First-principles data

Compound & Space group & Case & Functional & Remark & Highest Γ-point phonon frequency [cm-1] \\
\hline
AlInSb$_2$ & P$\bar{4}$m2 & - & LDA & without LO-TO splitting & 316 \\
TiPt3Si4 & Pm & - & PET-OMAD-S (machine-learned potential) & without LO-TO splitting & 405 \\
C$_4$NbSi$_3$ & P3m1 & - & MACE-MPA-0 (machine-learned potential) & without LO-TO splitting & 785 \\
MoS$_4$Ti & P$\bar{6}$m2 & - & GFN1-xTB (tight binding) & doubtful: it relaxed to a cell whose proportions differ from the given one's by over 8%; without LO-TO splitting & 395 \\
cubic CaZrO3 & Pm-3m & - & PBEsol & without LO-TO splitting & 609 \\
hcp iridium & P6$_3$/mmc & -2% biaxial strain in the (0001) plane & PET-MAD-S 1.6 (machine-learned potential) & without LO-TO splitting & 205 \\
Bi$_2$SnSr & I4/mmm & - & PET-OMAD-S (machine-learned potential) & without LO-TO splitting & 124 \\
InGaSbAs & Pmm2 & - & PBE & without LO-TO splitting & 213 \\